First-principles data

compound; theory; remark; log₁₀ of the second-order rate constant (cm³ molecule⁻¹ s⁻¹) in the infinite-pressure limit at 100 °C; log₁₀ of the second-order rate constant (cm³ molecule⁻¹ s⁻¹) in the infinite-pressure limit at 200 °C; log₁₀ of the second-order rate constant (cm³ molecule⁻¹ s⁻¹) in the infinite-pressure limit at 300 °C; log₁₀ of the second-order rate constant (cm³ molecule⁻¹ s⁻¹) in the infinite-pressure limit at 400 °C
gas-phase addition Mo((CH3)3CN)2(N(CH3)2)2 + SiH4 → MoH(SiH3NC(CH3)3)((CH3)3CN)(N(CH3)2)2; transition-state theory with Eckart tunneling on r2SCAN-D4//ωB97X-D3(BJ); "not checked against measurements; part of the path wasn't followed, so the barrier may be higher; may be far slower at low pressure"; -25.9; -23.6; -22.1; -21.0
gas-phase protonolysis Al(CH3CH(CH3)O)(CH3)(OH) + H2O → Al(CH3CH(CH3)O)(OH)2 + CH4; transition-state theory with Eckart tunneling on PBE0-D3(BJ)//ωB97X-D3(BJ); the same calculation in ωB97M-V missed its lab check on rates; -12.9; -13.1; -13.1; -13.2